| compound | space group | method | remark | softest optical mode frequency at q = 0 (negative if unstable) [cm^-1] |
|---|---|---|---|---|
| Ir<sub>4</sub>Co | R-3m, no. 166 | PET-OMat-S (machine-learned potential) | - | 68.31 |
| CoPt<sub>4</sub>Pd | P4/mmm, no. 123 | PET-OMat-S (machine-learned potential) | - | 55.03 |
| FeIr<sub>2</sub> | P-3m1, no. 164 | DFT-PBEsol | - | 90.31 |
| Fe<sub>3</sub>Ni<sub>2</sub> | Pmna, no. 53 | DFT-PBEsol | - | 58.27 |
| SrPd2Al | P63/mmc | PET-OMAD-S (machine-learned potential) | - | 44.14 |
| Ag<sub>2</sub>Cr<sub>2</sub>SnS<sub>6</sub> | C2/m, no. 12 | MACE-MPA-0 (machine-learned potential) | - | 22.86 |
| YRuZn<sub>2</sub> | I4/mmm, no. 139 | DFT-PBEsol | - | 109.9 |
| Al<sub>4</sub>N<sub>3</sub>P | P3m1, no. 156 | DFT-PBEsol | - | 97.85 |
| MgZn<sub>6</sub>Ga<sub>2</sub> | Immm, no. 71 | DFT-PBEsol | - | 40.59 |
| Mg3ScNi4 | P4/mmm | DFT-PBEsol | - | 95.17 |
| In<sub>3</sub>P<sub>2</sub>As | P6<sub>3</sub>mc, no. 186 | DFT-PBEsol | - | 31.59 |
| Ba<sub>2</sub>Ag<sub>3</sub>In<sub>6</sub> | P-62m, no. 189 | DFT-PBEsol | - | 46.78 |
| IrNi<sub>3</sub>CuAl<sub>5</sub> | P4mm, no. 99 | MACE-MPA-0 (machine-learned potential) | - | 70.18 |
| LaNiBi | F-43m | PET-OMat-S (machine-learned potential) | - | 114.9 |
| Mg<sub>8</sub>Au<sub>3</sub>Sn<sub>2</sub> | Cmmm, no. 65 | DFT-PBEsol | - | 44.02 |
| AgIn<sub>2</sub>SbTe<sub>2</sub> | Cmc2<sub>1</sub>, no. 36 | DFT-PBEsol | - | 21.36 |
| Mg<sub>3</sub>Hf<sub>3</sub>Zr | P6<sub>3</sub>/m, no. 176 | DFT-PBEsol | - | 64.67 |
| LaCoPoO<sub>6</sub> | P312, no. 149 | DFT-r2SCAN | - | 115.1 |
| BaSrZnAl | R3m, no. 160 | MACE-MPA-0 (machine-learned potential) | doubtful: it relaxed to a cell whose proportions differ from the given one's by over 8% | 68.46 |
| Rb<sub>2</sub>PdSSe | Imm2, no. 44 | PET-OMAD-S (machine-learned potential) | - | 57.53 |
| Ti<sub>2</sub>TaW<sub>2</sub>Mo<sub>4</sub> | C2/m, no. 12 | EAM (force field) | - | 100.6 |
| CsHSe | R3m, no. 160 | DFT-PBEsol | - | 57.10 |
| ordered InP<sub>0.2</sub>As<sub>0.6</sub>Sb<sub>0.2</sub> | Imm2, no. 44 | DFT-PBEsol | - | 34.40 |
| CsTaSBr4 | C2 | PET-MAD-S 1.6 (machine-learned potential) | - | 41.95 |
| Sc<sub>4</sub>TiIr<sub>5</sub> | P4/mmm, no. 123 | PET-OMAD-S (machine-learned potential) | - | 51.39 |
| ScZrZn<sub>2</sub> | P4/mmm, no. 123 | PET-OMAD-S (machine-learned potential) | - | 137.8 |
| Mg<sub>2</sub>RuSn | P6<sub>3</sub>/mmc, no. 194 | MACE-MPA-0 (machine-learned potential) | - | 65.91 |
| YAuSi | P-6m2 | DFT-PBEsol | doubtful: it relaxed to a cell whose proportions differ from the given one's by over 8% | 85.80 |
| CaPtGe | Imm2, no. 44 | DFT-PBEsol | - | 77.42 |
| Cr<sub>2</sub>Co | I4/mmm, no. 139 | MACE-MPA-0 (machine-learned potential) | - | 92.05 |
| LaHf2Ir2 | I4/mmm | PET-OMAD-S (machine-learned potential) | - | 49.03 |
| Ti<sub>3</sub>Nb<sub>2</sub>Al<sub>2</sub> | R-3m, no. 166 | PET-OMat-S (machine-learned potential) | - | 125.7 |